Within rev-vdW-DF2, WCl6 on the Si-terminated tetragonal WSi2(112) surface at an initial H coverage of 7.2 atoms/nm² (1.24 nm² cell) (remark: the layer rearranges into a higher form than its reference, and a lower one may exist; a ligand has nearly left the adsorbed molecule) is found to have a shortest Cl–Si bond length between adsorbate and surface of 2.16 Å and a longest W-Cl bond length in the adsorbate of 2.77 Å.
Within rev-vdW-DF2, atomic Cl adsorbed on Si-terminated CoSi2(111) precovered with 1.8 PF3 per nm² (1.12 nm² cell) is found to have a shortest Cl–Si bond length between adsorbate and surface of 2.10 Å.
Within rev-vdW-DF2, atomic Cl adsorbed on Si-terminated Mo3Si(110) precovered with 17.7 Si per nm² (1.35 nm² cell) (remark: the search may have missed a lower arrangement of the layer) is found to have a shortest Cl–Si bond length between adsorbate and surface of 2.12 Å.